Simulation summary

reaction Al(N(CH3)2)(acac)* → Al(acac)* + N(CH3)2* on Al/Cu-terminated η2-CuAl(001) (axes b < c < a), acac: acetylacetonate
functional: RPBE//rev-vdW-DF2
remark: this method puts whole depositions too far uphill
reaction energy at infinite separation of the adsorbed species: 0.44 eV

amorphous SiOC (9 at.% C, no H, modeled as Si42C10O64), reaction Si-C + HCl → Si-Cl + H-C of one molecule with one Si-C bond, reaction at Si having 2 Si–O and 2 Si–C bonds, cleaving a representative 1.89 Å bond to C that is 4-fold coordinated by Si at 82°, 112° and 120° to the cleaved bond
functional: r2SCAN on r2SCAN+rVV10 geometries
remark: the same calculation in r2SCAN+rVV10 missed its lab check on reaction energies; the glass is a bond-switching model
E(product) − E(empty glass) − E(free molecule): 1.30 eV

ZrBr4* + AlCl2* → AlBrCl2* + ZrBr3* on the Al-terminated (110) surface of D0₂₃ ZrAl3
functional: r2SCAN+rVV10//rev-vdW-DF2
remark: this method puts whole depositions too far uphill
reaction energy at infinite separation of the adsorbed species: 0.44 eV

*CH3OH + *F → *CH3O + *HF on Ir(100)
functional: optB88-vdW//rev-vdW-DF2
remark: not checked against measurements
reaction energy at infinite separation of the adsorbed species: 0.02 eV